According to HSE06, Zn3Co2Sc3 [P-62m] has a near-Fermi-level density of states (DOS, window half-width ≈ 0.4 eV) of 0.626 states/eV per atom.
According to LDA, a (010) slab of ordered Mg0.5Hg0.5S (around 9 Å in thickness, indices relative to the ordered structure's axes, outermost Hg exchanged for Cd) has a valence band maximum below the vacuum level of 6.11 eV.
According to HSEsol, the (100) surface of MgMnP [P4/nmm] (3.7 Å film) (remark: doubtful: it includes the strain energy of another functional's geometry) has a surface energy of 0.91 J m-2.
According to PBEsol, GaIn2As2Sb [I-4m2] has a lowest Γ-point phonon frequency excluding acoustic modes (imaginary reported as negative) of 38.54 1/cm.
According to PBEsol, the (010) face of Pb2RuKO6 [P21/c] (d_slab = 12.5 Å) has a vacuum work function of 4.96 eV.
At the r2SCAN level, vanadium substituting for Bi in rhombohedral AlBiO3 (1/8 substitution) shows a M_tot per cell of 2 Bohr magnetons and a maximum local spin moment of 1.691 Bohr magnetons.
According to r2SCAN+D3(BJ), P substituting for S (next to 1 Ta and 2 V) in Ta2WVS8 [Pmm2] (1 in 16) has a near-Fermi-level density of states (DOS, window half-width ≈ 0.4 eV) of 0.344 states/eV per atom, a spin polarization near the Fermi level of 12.54 %, a M_tot per cell of 2.991 Bohr magnetons and a maximum local spin moment of 1.137 Bohr magnetons.
According to r2SCAN, AlCuCo [P3m1] has an a-axis lattice constant of 2.641 Å and a length of lattice vector c of 6.084 Å.
At the BEEF-vdW level, Pt substituting for Ti in TiRh3 [Pm-3m] (1 in 8) shows a substitution energy E_sub of 2.50 eV.
According to sX-LDA, the (010) face of HgCd2SSe2 [Cmc21] (d_slab = 7.4 Å) has a theoretical bandgap energy of 1.76 eV.
At the rVV10 level, a freestanding sheet of SnWNbS6 [Cm] (thickness of 2 layers) shows a cleaving energy of 0.44 J m-2.
At the PBEsol level, PuSrO4 [R-3m] (remark: doubtful) shows a near-Fermi-level density of states (DOS, window half-width ≈ 0.4 eV) of 0.634 states/eV per atom and a spin polarization near the Fermi level of 100 %.
At the PBEsol level, Nb substituting for Ti (NbTi) (site 1 of 3) in Sn2Ti5 [C2/m] (1/20 substitution) shows a substitution energy E_sub of 0.35 eV.
At the HSE12s level, the (001) face of In2Ti4C [I41/amd] (d_slab = 12.7 Å) shows a theoretical bandgap energy of 0.00 eV.
At the PBEsol level, neutral Si on the Ge site (SiGe) (next to 4 Si) in ordered Sn0.375Ge0.25Si0.375 [P3m1] (vs. pure elements, 32 atoms/cell) shows a ΔEf of 0.07 eV.
According to PBEsol, MoV3 [Cmcm] has a theoretical bandgap energy of 0.00 eV.
At the HSE06 level, Ge substituting for Si in V4C2Si [Cmcm] (1 in 6) (remark: doubtful: it includes the strain energy of another functional's geometry) shows a substitution energy E_sub of 0.56 eV.
At the HSE06 level, the (11-20) face of AlInPSb [P3m1] (d_slab = 10.6 Å) shows a surface energy of 0.39 J m-2.
According to HSE06, Li substituting for Zn (LiZn) (site 2 of 2) in Zn2Hg2CdTe5 [P1] (1/6 substitution) (remark: doubtful: it includes the strain energy of another functional's geometry) has a substitution energy E_sub of 0.03 eV.
At the LDA level, a freestanding sheet of Nb2PdS4Se2 [C2/m] (1-layer) shows a near-Fermi-level density of states (DOS, window half-width ≈ 0.2 eV) of 0.177 states/eV per atom.
At the r2SCAN+SOC level, a neutral Ga-site vacancy (VGa) (5-fold site) in Ga3Pt4Sr2As [C222] (30-site supercell) shows a near-Fermi-level density of states (DOS, window half-width ≈ 0.4 eV) of 0.341 states/eV per atom.
According to r2SCAN-L, Sn substituting for Co (SnCo) in Nb3CoS6 [P6322] (1/4 substitution) has a near-Fermi-level density of states (DOS, window half-width ≈ 0.4 eV) of 0.415 states/eV per atom.
According to r2SCAN+rVV10, the (11-20) face of Ti2HfSiC4 [P3m1] (d_slab = 5.0 Å) (remark: doubtful: it includes the strain energy of another functional's geometry) has a surface energy of 2.24 J m-2.
According to rev-vdW-DF2, the (100) surface of CoNiCu [P4/nmm] (3.7 Å film) has a near-Fermi-level density of states (DOS, window half-width ≈ 0.2 eV) of 0.986 states/eV per atom, a spin polarization near the Fermi level of -68.01 % and a maximum local spin moment of 1.829 Bohr magnetons.
According to r2SCAN, the (10-10) face of CoTlCl3 [P63/mmc] (d_slab = 11.7 Å) has a maximum local spin moment of 2.588 Bohr magnetons.
At the r2SCAN level, Sn substituting for Ta (SnTa) in SbTaO4 [Pnna] (1/8 substitution) shows a theoretical max. energy gap near EF of 3.339 eV and a theoretical energy gap between occupied and unoccupied states of 0.000 eV. Experiment gives undoped SbTaO4 (phase not stated) a band gap of 3.7 eV (powder).
According to PBEsol+D3, a neutral C-site vacancy (VC) (site 1 of 2) in K2HN3C3O3 [Cmcm] (vs. pure elements, 24 atoms/cell) (remark: doubtful: it includes the strain energy of another functional's geometry) has a ΔEf of 3.68 eV.
According to PET-OMat-S+D3(BJ) (machine-learned potential), a neutral Na-site vacancy (VNa) in HfAg3NaS4 [P-43m] (vs. pure elements, 36 atoms/cell) has a ΔEf of 2.73 eV.
At the WC level, CaBaGe [Pnma] shows a ΔHf of -0.73 eV atom⁻¹.
At the PBEsol level, the (010) face of La2Se3 [P21/m] (d_slab = 10.6 Å) shows an electron affinity of 4.25 eV.
According to HSE06, the (10-10) face of Pd2YSi [P63/mmc] (d_slab = 3.7 Å) has a near-Fermi-level density of states (DOS, window half-width ≈ 0.2 eV) of 0.351 states/eV per atom.
At the HSE06 level, RuZr5Sb3 [P63/mcm] shows a near-Fermi-level density of states (DOS, window half-width ≈ 0.4 eV) of 0.622 states/eV per atom.